Simulation summary

When an O atom (bonded to 3 In and 1 Zn at 1.97 to 2.21 Å) in a-InGaZnO$_{4}$ (defect-free, quenched sample 3) is calculated with r2SCAN meta-GGA (remark: such values missed their lab check; a learned potential made the glass), the quadrupole coupling C_Q of ¹⁷O is 3.08 MHz and the field-gradient asymmetry η is 0.68.

When a fluorine interstitial in 3R-moly disulfide (in the growth that favours it most, with chemical potentials relative to the elements of -2.67 eV for F) is calculated with r²SCAN+rVV10 with HSE06 band edges (remark: a lower state may be missing; not checked against measurements), the formation energy with Fermi level at valence band top (charge +1) is 2.21 eV, the formation energy with Fermi level at valence band top (charge -1) is 2.76 eV and the formation energy with Fermi level in mid gap is 2.04 eV.

When the etch step *ZrBr + HBr(g) → *ZrBr-Br + H (on 1 O) (HBr splitting its H-Br bond; once the site has reacted with 1 HBr) on unmodified ($\bar{1}$11) face of monoclinic-phase ZrO$_{2}$ (1.33 nm² cell) is calculated with HSE06-D3(BJ)//r²SCAN+rVV10 (remark: not checked against measurements; other bonds change too; the product isn't quite the equation's), the reaction energy (from the separated reactants to the product) is -1.26 eV.

We ran DFT (PBEsol) on a 5-atom Au cluster on Ru(0001), with a full layer of H in fcc hollows (unreacted with the surface) (remark: the same calculation in r2SCAN+rVV10 missed its lab check; rests on an intact structure that is metastable against reacting with the surface; the flat form isn't level) and found that its energy of the heaped or upright form less the flat-lying form is -0.14 eV.

When Si2Cl6 adsorbed on a full inhibitor layer of (dimethylamino)trimethylsilane (bound by SiMe3(NMe2) + H* → SiC3H9* + C2H7N; 2.8 per nm²), less one molecule per cell, on amorphous SiO$_{2}$ with 4.1 OH/nm² (1.45 nm² cell) is calculated with r²SCAN+rVV10 (remark: one patch of a glass that a learned potential made; the slab has a lower form), the shortest distance from the molecule's Cl to the surface's Si is 3.66 Å, the height of the precursor's Si above the undisturbed layer's top heavy atom is 1.6 Å and the net Bader charge of the adsorbed molecule is 0.01 e.

We ran rev-vdW-DF2 on an ordered monolayer of the carboxylic acid C7HF5O2 (R-COOH → RCOO* + ½ H2, R = pentafluorophenyl) on bare Cu(111) (3.04 molecules per nm², 1 per cell) and found that its mean number of bonds to the surface is 2 per molecule and its mean bond length from the molecule's O to the surface's Cu is 2.04 Å.

We ran optB88-vdW//rev-vdW-DF2 on AlO* → Al* + O* on Mo(321) (remark: the same calculation in rev-vdW-DF2 missed its lab check) and found that its activation barrier from the adsorbed reactant is 0.80 eV.

When the gas-phase DEA pathway from Rh(CO)$_{2}$(NO) to the fragment anion NO⁻ and its neutral counterpart Rh(CO)$_{2}$ is calculated with PBE0-D3(BJ)//ωB97X-D3(BJ) (remark: not checked against measurements), the thermochemical threshold energy at 0 K is 1.67 eV.

We ran optB88-vdW//r²SCAN+rVV10 on the reaction O-[C3H9Si]* + Hf(NMe2)4 → O-Hf(NMe2)3* + [C3H9Si]NMe2 (Hf(NMe2)4 = tetrakis(dimethylamido)hafnium) at a full inhibitor layer of (dimethylamino)trimethylsilane (bound by SiMe3(NMe2) + H* → SiC3H9* + C2H7N; 3.4 per nm²), less one molecule per cell, on amorphous TiO$_{2}$ with 4.1 OH/nm² (1.46 nm² cell) (remark: not checked against measurements; an unconfirmed saddle; one patch of a glass that a learned potential made) and found that its transition-state energy (relative to the separated reactants) is 0.82 eV and its activation barrier (from the adsorbed state) is 1.98 eV.

We ran RPBE at r²SCAN's lattice on a hydrogen interstitial adjacent to boron at the silicon position in beta-trisilicon tetranitride (charge 0, C1 symmetry, local vibrational mode: the highest of 4, mainly a stretch of N-H) and found that its harmonic wavenumber is 3224 cm-1.

When boron at the silicon position adjacent to boron at the carbon position in 4H-carborundum (4H polytype, charge -1, spin 1/2, on the hexagonal site of Si and the quasi-cubic site of C, about Cs symmetry, nucleus: Si with 3 C at 1.89 to 1.91 Å and 1 B at 1.94 Å, 1.94 Å from the atom with the most spin) is calculated with r²SCAN on HSE06 geometries (remark: the isotropic part lacks core polarization), the isotropic ²⁹Si hyperfine coupling a is 13.6 MHz and the axial ²⁹Si hyperfine coupling b (A∥ = a + 2b) is -0.82 MHz.

We ran ωB97X-V on the product complex of the gas-phase abstraction Ni(tmeda)Cl2 + OH → Ni(CH3N(CH3)CH2CHN(CH3)CH3)Cl2 + H2O (doublet; tmeda: tetramethylethylenediamine) (remark: spin-contaminated) and found that its Ni-O distance (additional bond between the two reactants) is 2.19 Å, its Ni-O Mayer bond order (additional bond between the two reactants) is 0.31, its total Hirshfeld charge on the first reactant's atoms is 0.06 e and its net spin population on the first reactant's atoms is 0.96.

We ran HSE06 hybrid DFT on O_i defect in amorphous In-Ga-Zn oxide, cation ratio In:Ga:Zn = 1:3:6 (at a site where it rests at charge 0 as a peroxide ion, with O bonded to Zn at 1.97 Å, In at 2.19 Å, and O bonded to Ga at 1.86 Å, Zn at 2.13 Å, Zn at 2.23 Å, Fermi level at the conduction band minimum, against ½O2) (remark: a learned potential made the glass; not checked against measurements, and a related check on crystals missed; one site in one model) and found that its formation energy (charge 0) is 0.39 eV and its formation energy (charge -2) is -2.11 eV.

We ran RPBE//r²SCAN+rVV10 on the reaction Cu(CH3COO)* → Cu vacancy + Cu(CH3COO)(g) at a top Cu atom (originally bonded to 3 Cl) on (110) facet of CuCl (1.60 nm² cell) (remark: not checked against measurements; the whole slab distorted, so it may not be the real surface) and found that its desorption energy of the etch product is 1.59 eV.

We ran r²SCAN+rVV10 on the reaction Si2H6 → SiH2(SiH3)* + H* on bare (100)-oriented Si surface reconstructed into a p(2×2) pattern of tilted dimers (1.18 nm² cell) (remark: not checked against measurements) and found that its reaction energy (from the separated reactants to the adsorbed products) is -2.23 eV.

We ran r²SCAN-D4//ωB97X-D3(BJ) on the gas-phase dissociative electron attachment e⁻ + HfCl2(OMe) → HfCl(OMe) + Cl⁻ (remark: not checked against measurements; the spin-orbit correction may lower a closed shell slightly too much) and found that its thermochemical threshold energy at 0 K is 1.87 eV.

We ran ωB97M-V//ωB97X-D3(BJ) on the metathesis reaction TiBr$_{4}$ + Zn(C$_{2}$H$_{5}$)$_{2}$ → Ti(C$_{2}$H$_{5}$)Br$_{3}$ + Zn(C$_{2}$H$_{5}$)Br in the gas phase (remark: not checked against measurements) and found that its reaction enthalpy at 298 K is -41.2 kJ/mol, its Gibbs energy of reaction at 100 °C and 1 bar is -48.1 kJ/mol, its Gibbs energy of reaction at 200 °C and 1 bar is -50.3 kJ/mol, its Gibbs energy of reaction at 300 °C and 1 bar is -52.5 kJ/mol and its Gibbs energy of reaction at 400 °C and 1 bar is -54.8 kJ/mol.

We ran DFT (PBEsol) on lithium metaniobate [No. 161] (LiNbO3-type structure, in shear on (01-12) along [0-111], other stresses relaxed) and found that its true shear stress (at 1.4% shear strain) is 1.04 GPa, its true shear stress (at 3.5% shear strain) is 2.62 GPa, its true shear stress (at 7% shear strain) is 5.24 GPa, its true shear stress (at 10.5% shear strain) is 7.68 GPa, its true shear stress (at 14% shear strain) is 9.64 GPa and its true shear stress (at 15.8% shear strain) is 10.2 GPa.

When Ge on Ga's site next to a vacancy of Ga in wurtzite GaN [P63mc] (in its lowest form at each charge) is calculated with HSE06 hybrid DFT (remark: not checked against measurements), the change in formation energy at a hydrostatic volume change of -1.5% (charge -2, Fermi level at the valence band top) is 34 meV, the change in formation energy at a hydrostatic volume change of +1.5% (charge -2, Fermi level at the valence band top) is -49 meV, the change in formation energy at -2% biaxial strain in the (001) plane (charge -2, Fermi level at the valence band top) is -82 meV, the change in formation energy at +2% biaxial strain in the (001) plane (charge -2, Fermi level at the valence band top) is -345 meV, the change in formation energy at -1% strain under uniaxial stress along [100] in the most favourable orientation (charge -2, Fermi level at the valence band top) is -82 meV and the change in formation energy at +1% strain under uniaxial stress along [100] in the most favourable orientation (charge -2, Fermi level at the valence band top) is -81 meV.

We ran r²SCAN+rVV10 with HSE06 band edges on chromium at the germanium position in cristobalite-like germanium(IV) selenide [No. 122] (remark: this method missed its lab check) and found that its highest stable charge is 1 e and its lowest stable charge is -2 e.

We ran r2SCAN meta-GGA on oxygen-deficient wurtzite Zn$_{0.67}$Mg$_{0.33}$O (2.08% of O sites vacant, no charge compensation) (stress-free, one quasi-random Zn32Mg16O47 cell, single domain) (remark: not checked against measurements) and found that its piezoelectric constant e33 is 1.34 C/m², its piezoelectric constant e31 is -0.60 C/m², its piezoelectric constant e15 is -0.42 C/m² and its piezoelectric constant e31,f of a clamped film is -1.29 C/m².

When *Al(CH$_{3}$)F → *Al(CH$_{3}$) + *F over Rh(211) is calculated with rev-vdW-DF2 (remark: this method missed its lab check), the activation barrier from the adsorbed reactant is 0.72 eV.

When the dissociative (e,2e) reaction of gas-phase SI yielding S⁺ and atomic I is calculated with B2GP-PLYP-D3(BJ)//ωB97X-D3(BJ) (remark: not checked against measurements), the thermochemical threshold energy at 0 K is 12.36 eV.

When a free-standing HfO$_{2}$ slab (parent phase: polar orthorhombic Pca21, orientation: (001), cation layers: 6) (polar axis c, with 3 H2O taken up on each face and 1 × (H⁺ taken off on the positive face and H⁺ added on the negative face) per 26 Å² cell) is calculated with r²SCAN+rVV10 (remark: not checked against measurements), the mean bond length of O bound to 3 cations (at the polarization's negative face) is 2.10 Å, the mean Bader charge of O bound to 3 cations (at the polarization's negative face) is -1.32 e, the mean bond length of OH bound to 1 cation (at the polarization's negative face) is 2.14 Å, the mean Bader charge of OH bound to 1 cation (at the polarization's negative face) is -0.68 e, the mean bond length of OH bound to 2 cations (at the polarization's negative face) is 2.15 Å and the mean Bader charge of OH bound to 2 cations (at the polarization's negative face) is -0.67 e.

We ran LC-ωPBE-D3(BJ)/SMD//B3LYP-D4 on the aqueous cleavage of the Ga-N bond of Ga(OH)2(H2O)-NHGa(OH)2(H2O) (a cluster model of GaN) by NH2OH (by its O) (3 further explicit waters, etchant at 1 mol/L, a path on which the metal first binds the new group) (remark: this method missed its lab check; includes the metal's uptake of water; the metal may hold too few waters; forms with a further bridge, which can be much lower, were left out) and found that its Gibbs energy of the reactant complex relative to the separated reactants (25 °C) is -17.6 kJ/mol, its Gibbs energy of the first transition state relative to the separated reactants (Ga-O forms, 25 °C) is 30.4 kJ/mol, its Gibbs energy of the intermediate relative to the separated reactants (with the bond whole and a new group other than water on the metal, 25 °C) is -7.4 kJ/mol, its Gibbs energy of the second transition state relative to the separated reactants (Ga-N breaks, 25 °C) is 49.5 kJ/mol and its Gibbs energy of the product complex relative to the separated reactants (25 °C) is -28.0 kJ/mol.

We ran r²SCAN+rVV10 on a shorted capacitor of polar (Pca21) Hf0.5Zr0.5O2 (001) on W(110) and under Mo(110) (8 cation planes thick, ordered alloy, bcc W and bcc Mo strained to fit the film, abrupt single-domain model, polarization counted from cubic fluorite, polarized away from the top interface, at the interface that the polarization points toward) (remark: not checked against measurements) and found that its areal density of contacts from the film's Hf to the electrode's W is 15.1 per nm², its shortest length of contacts from the film's Hf to the electrode's W is 2.85 Å and its mean length of contacts from the film's Hf to the electrode's W is 3.31 Å.

We ran PBE0-D3(BJ)/SMD//B3LYP-D4 with no outer waters on the formation of [GaCl$_{3}$(H$_{2}$O)] from [GaCl$_{2}$(H$_{2}$O)$_{4}$]⁺ and Cl⁻ in aqueous solution with release of 3 H$_{2}$O (remark: the same calculation in ωB97M-V/SMD missed its lab check; the method's mean absolute error on like measurements is 8.8 log units) and found that its log10 of the binding constant at 25 °C is 12.6.

We ran HSE06 on r²SCAN geometries on an In atom (bonded to 6 O; 2.56 Å from the defect) at interstitial H (charge -1; as a hydroxyl; nearest metals In at 2.3 Å, Zn at 2.4 Å, In at 2.6 Å, In at 2.7 Å and In at 3.4 Å) in amorphous oxide with a metal composition of In:Ga:Zn = 4:1:1 (remark: such values missed their lab check, which had only other elements; a learned potential made the glass; it may ionize in a larger cell; metals trap two of the electrons, and in HSE06 such forms are almost never as stable as charge +1; includes a lasting rearrangement of the glass; the sign means little, as η is near 1) and found that its quadrupole coupling C_Q of ¹¹⁵In is 247 MHz.

When the hcp Ti(0001) / C11b MoSi2(110) junction (listed from the bottom up, matched at 7:3 surface cells, strained by up to 0.5%, each crystal's close-packed rows turned from the last one's by 19°) is calculated with r2SCAN meta-GGA (remark: an idealized interface), the interlayer spacing (between the lower Ti and the upper MoSi2) is 2.31 Å, the shortest Ti-Si distance (between the lower Ti and the upper MoSi2) is 2.44 Å and the shortest Ti-Mo distance (between the lower Ti and the upper MoSi2) is 2.61 Å.

When Ta$_{2}$Te$_{3}$ [No. 12] (r2SCAN structure, axes b < c < a) is calculated with HSE06 hybrid DFT (remark: without dispersion, so weakly bound layers or chains may lie too far apart), the product ρλ of resistivity and mean free path (constant mean free path, from the conductivity's mean over directions) is 59.6 ×10⁻¹⁶ Ω m².

We ran ωB97M(2)//PBE0-D3(BJ) on the gas-phase reaction Fe(CO)4(NCMe) → Fe(CO)4 + MeCN (NCMe: acetonitrile) (remark: this method missed its lab check; far from the other functionals; a ground state's spin is unsure) and found that its bond dissociation enthalpy at 298 K is 179.2 kJ/mol.

We ran HSE06+D3(BJ) on S on O's site near the interface of amorphous Al2O3 on monolayer MoS2 (1.0 Å into the amorphous Al2O3 from interface 1, at a site bonded to 3 Al) (remark: one site in one model; shallow levels aren't counted; includes a wider rearrangement of the stack) and found that its stable charge with the Fermi level at the VBM of monolayer MoS2 is 2 e and its stable charge with the Fermi level at the CBM of monolayer MoS2 is 0.00 e.